DFT results

## Y2V2Si3O12 in I41/acd
r²SCAN+U+rVV10 results
net moment: 0.00 μB per atom